Computed values

MoWB₂O₈ (P-4, no. 81), periodic 2/2 multilayer
functional: GGA-PBEsol
density of states within about 0.4 eV of the Fermi energy: 0.321 states/eV per atom
DOS spin polarization near EF: 5.41 %
largest atomic spin magnetic moment: 0.376 μB

SrCaAu₂Bi₂ (P3m1, no. 156), periodic 1/1 multilayer
functional: GGA-PBEsol
density of states within about 0.4 eV of the Fermi energy: 0.193 states/eV per atom

LaCuAuGaGe (Imm2), 1 + 1 superlattice
functional: vdW-DF3-opt2
density of states within about 0.4 eV of the Fermi energy: 0.368 states/eV per atom

SrCu₂O₂ (I4₁/amd, no. 141)
functional: vdW-DF-C09
remark: doubtful: the result may owe much to the strain of another method's geometry
CBM effective mass: 1.21 m_e

Co₂Al₂Ga (P-3m1, no. 164)
functional: r2SCAN meta-GGA
E_form: -0.32 eV atom⁻¹

Mn₄Fe₂AlGa (Pmmm, no. 47), periodic 2/2 multilayer
functional: vdW-DF
net magnetic moment μ: 1.40 μ_B/atom

TlInSb₄ (P6/mmm, no. 191), periodic 2/2 multilayer
functional: DFT-LDA
atomic volume: 27.0 Å3/atom

Sc₂AsS (R-3m, no. 166)
functional: PET-OMat-S (machine-learned potential)
second-order elastic constant C44: 70.91 GPa
maximum zone-centre vibrational frequency of the computational cell: 285.6 1/cm
Poisson's ratio (Voigt–Reuss–Hill average): 0.241
longitudinal wave speed cL in a polycrystal: 6.154 km s⁻¹
transverse wave speed cT in a polycrystalline solid: 3.596 km s⁻¹
ΘD (elastic): 443.1 K